First-principles data

Calculations on Ba substituting for Si (Ba_Si) in glassy silicon-nitrogen-oxygen (40 at.% Si, 40 at.% N and 20 at.% O) (average over sites) with HSE06 (remark: this method missed its lab check in oxides; a learned potential made the glass; only 1 of 6 sites gave a value) yield an Et − EV, vertical transition -2 → -1 of 1.08 eV and a vertical CTL (-2 → -1) depth from the CBM of 3.54 eV.
Calculations on Cr substituting for Mg (Cr_Mg) in glassy aluminum-magnesium-oxygen (28.6 at.% Al, 14.3 at.% Mg and 57.1 at.% O) (average over sites) with HSE06 (remark: this method missed its lab check; a learned potential made the glass) yield an Et − EV, vertical transition +3 → +2 of 1.67 eV, a vertical CTL (+3 → +2) depth from the CBM of 3.53 eV, an Et − EV, vertical transition +2 → +1 of 2.59 eV, a vertical CTL (+2 → +1) depth from the CBM of 2.59 eV, an Et − EV, vertical transition +1 → 0 of 4.46 eV and a vertical CTL (+1 → 0) depth from the CBM of 0.75 eV.
Calculations on Ni substituting for Si (Ni_Si) in glassy silicon-oxygen (33.3 at.% Si and 66.7 at.% O) (average over sites) with HSE06 (remark: this method missed its lab check; a learned potential made the glass; HSE06 spreads holes too much in silica; often inside a band) yield an Et − EV, vertical transition 0 → +1 of -0.27 eV and a vertical CTL (0 → +1) depth from the CBM of 7.77 eV.
Calculations on Cu on Al's site in amorphous HfAl2O5 (mean over sites) with HSE06 (remark: this method missed its lab check; a learned potential made the glass) yield an Et − EV, vertical transition 0 → -1 of 2.63 eV, a vertical CTL (0 → -1) depth from the CBM of 3.10 eV, an Et − EV, vertical transition -1 → 0 of 0.26 eV, a vertical CTL (-1 → 0) depth from the CBM of 5.51 eV, an Et − EV, vertical transition -1 → -2 of 5.32 eV and a vertical CTL (-1 → -2) depth from the CBM of 0.41 eV.
Calculations on Cr substituting for In (Cr_In) in glassy indium-gallium-zinc-oxygen (14.3 at.% In, 14.3 at.% Ga, 14.3 at.% Zn and 57.1 at.% O) (average over sites) with HSE06 (remark: this method missed its lab check; a learned potential made the glass; only 3 of 6 sites gave a value; often inside a band) yield an Et − EV, vertical transition +2 → +3 of -0.57 eV.
With HSE06, we obtain for Cu substituting for Al (Cu_Al) in glassy aluminum-nitrogen (50 at.% Al and 50 at.% N) (average over sites) (remark: this method missed its lab check in oxides; a learned potential made the glass; only 3 of 6 sites gave a value) an Et − EV, vertical transition -1 → 0 of 0.48 eV and a vertical CTL (-1 → 0) depth from the CBM of 3.12 eV.
With HSE06, we obtain for Bi on Al's site in amorphous Al2O3 (mean over sites) (remark: this method missed its lab check; a learned potential made the glass; often inside a band) an Et − EV, vertical transition +1 → +2 of -0.20 eV.
With HSE06, we obtain for interstitial C in amorphous TiO2 (mean over sites) (remark: this method missed its lab check; a learned potential made the glass; only 2 of 6 sites gave a value) an Et − EV, vertical transition -2 → -1 of 2.41 eV and a vertical CTL (-2 → -1) depth from the CBM of 1.83 eV.